First-principles data

orthorhombic Sc5HfZr2 in No. 55 by r²SCAN => interband imaginary permittivity ε″ at 3 eV 11, interband imaginary permittivity ε″ at 5 eV 5.6
tetragonal Zr4RhPd in No. 123 by r²SCAN => interband imaginary permittivity ε″ at 3 eV 14, interband imaginary permittivity ε″ at 5 eV 11
tetragonal Nb2Ni9Zn in No. 123 by r²SCAN => interband imaginary permittivity ε″ at 0.5 eV 15, interband imaginary permittivity ε″ at 0.75 eV 39, interband imaginary permittivity ε″ at 1 eV 57, interband imaginary permittivity ε″ at 1.25 eV 67, interband imaginary permittivity ε″ at 1.5 eV 51, interband imaginary permittivity ε″ at 2 eV 40
tetragonal Ca2Pd3GaGe4 in No. 115 by r²SCAN => interband imaginary permittivity ε″ at 3 eV 10, interband imaginary permittivity ε″ at 5 eV 7.1
orthorhombic BaIn4Ga in No. 63 by r²SCAN => interband imaginary permittivity ε″ at 0.5 eV 144, interband imaginary permittivity ε″ at 0.75 eV 70, interband imaginary permittivity ε″ at 1 eV 45, interband imaginary permittivity ε″ at 1.25 eV 41, interband imaginary permittivity ε″ at 1.5 eV 31, interband imaginary permittivity ε″ at 2 eV 21
hexagonal SrCo3Ge2 in No. 194 by r²SCAN => interband imaginary permittivity ε″ at 0.5 eV 63, interband imaginary permittivity ε″ at 0.75 eV 30, interband imaginary permittivity ε″ at 1 eV 37, interband imaginary permittivity ε″ at 1.25 eV 25, interband imaginary permittivity ε″ at 1.5 eV 21, interband imaginary permittivity ε″ at 2 eV 12
monoclinic Sr2GaSn2 in No. 12 by r²SCAN => interband imaginary permittivity ε″ at 0.5 eV 37, interband imaginary permittivity ε″ at 0.75 eV 25, interband imaginary permittivity ε″ at 1 eV 18, interband imaginary permittivity ε″ at 1.25 eV 16, interband imaginary permittivity ε″ at 1.5 eV 19, interband imaginary permittivity ε″ at 2 eV 19
La4P3Te in P63/mmc by r2SCAN+rVV10 => interband imaginary permittivity ε″ at 0.5 eV 23, interband imaginary permittivity ε″ at 0.75 eV 17, interband imaginary permittivity ε″ at 1 eV 3.4, interband imaginary permittivity ε″ at 1.25 eV 0.63, interband imaginary permittivity ε″ at 1.5 eV 0.40, interband imaginary permittivity ε″ at 2 eV 5.8
tetragonal Cr2NiRu in No. 139 by r²SCAN => interband imaginary permittivity ε″ at 0.5 eV 122, interband imaginary permittivity ε″ at 0.75 eV 68, interband imaginary permittivity ε″ at 1 eV 53, interband imaginary permittivity ε″ at 1.25 eV 48, interband imaginary permittivity ε″ at 1.5 eV 37, interband imaginary permittivity ε″ at 2 eV 30
tetragonal SrRh4Si4 in No. 137 by r²SCAN => interband imaginary permittivity ε″ at 0.5 eV 71, interband imaginary permittivity ε″ at 0.75 eV 45, interband imaginary permittivity ε″ at 1 eV 32, interband imaginary permittivity ε″ at 1.25 eV 27, interband imaginary permittivity ε″ at 1.5 eV 16, interband imaginary permittivity ε″ at 2 eV 15
NbMo5 in C2/m by r²SCAN => interband imaginary permittivity ε″ at 3 eV 22, interband imaginary permittivity ε″ at 5 eV 20
rhombohedral Ca3PdPt8 in No. 166 by r²SCAN => interband imaginary permittivity ε″ at 3 eV 10, interband imaginary permittivity ε″ at 5 eV 5.5
rhombohedral TiZn6 in No. 166 by r²SCAN => interband imaginary permittivity ε″ at 3 eV 22, interband imaginary permittivity ε″ at 5 eV 9.8
Tl8Pb in I4/mmm by r²SCAN => interband imaginary permittivity ε″ at 0.5 eV 83, interband imaginary permittivity ε″ at 0.75 eV 34, interband imaginary permittivity ε″ at 1 eV 27, interband imaginary permittivity ε″ at 1.25 eV 23, interband imaginary permittivity ε″ at 1.5 eV 20, interband imaginary permittivity ε″ at 2 eV 17
tetragonal BaAuZn3 in No. 107 by r²SCAN => interband imaginary permittivity ε″ at 3 eV 8.5, interband imaginary permittivity ε″ at 5 eV 5.1
cubic CaPdAuSn in No. 216 by r²SCAN => interband imaginary permittivity ε″ at 3 eV 6.3, interband imaginary permittivity ε″ at 5 eV 7.3
BaIrAuSb2 in P4/nmm by r2SCAN+rVV10 => interband imaginary permittivity ε″ at 0.5 eV 40, interband imaginary permittivity ε″ at 0.75 eV 23, interband imaginary permittivity ε″ at 1 eV 20, interband imaginary permittivity ε″ at 1.25 eV 13, interband imaginary permittivity ε″ at 1.5 eV 12, interband imaginary permittivity ε″ at 2 eV 11
RbPt3 in Pmmn by r²SCAN => interband imaginary permittivity ε″ at 0.5 eV 62, interband imaginary permittivity ε″ at 0.75 eV 60, interband imaginary permittivity ε″ at 1 eV 26, interband imaginary permittivity ε″ at 1.25 eV 21, interband imaginary permittivity ε″ at 1.5 eV 15, interband imaginary permittivity ε″ at 2 eV 9.2
LaCuZn3 in Cmcm by r²SCAN => interband imaginary permittivity ε″ at 0.5 eV 123, interband imaginary permittivity ε″ at 0.75 eV 82, interband imaginary permittivity ε″ at 1 eV 46, interband imaginary permittivity ε″ at 1.25 eV 28, interband imaginary permittivity ε″ at 1.5 eV 19, interband imaginary permittivity ε″ at 2 eV 16
tetragonal MgPd12Bi3 in No. 123 by r²SCAN => interband imaginary permittivity ε″ at 3 eV 12, interband imaginary permittivity ε″ at 5 eV 6.5
tetragonal Sc2Sb in No. 139 by r²SCAN => interband imaginary permittivity ε″ at 3 eV 15, interband imaginary permittivity ε″ at 5 eV 8.3
hexagonal CaAl2 in No. 194 by r²SCAN => interband imaginary permittivity ε″ at 0.5 eV 5.2, interband imaginary permittivity ε″ at 0.75 eV 1.2, interband imaginary permittivity ε″ at 1 eV 5.5, interband imaginary permittivity ε″ at 1.25 eV 17, interband imaginary permittivity ε″ at 1.5 eV 56, interband imaginary permittivity ε″ at 2 eV 30
orthorhombic HfZn in No. 63 by r²SCAN => interband imaginary permittivity ε″ at 0.5 eV 38, interband imaginary permittivity ε″ at 0.75 eV 33, interband imaginary permittivity ε″ at 1 eV 25, interband imaginary permittivity ε″ at 1.25 eV 19, interband imaginary permittivity ε″ at 1.5 eV 18, interband imaginary permittivity ε″ at 2 eV 11
orthorhombic ZrNiAl in No. 62 by r²SCAN => interband imaginary permittivity ε″ at 3 eV 14, interband imaginary permittivity ε″ at 5 eV 8.7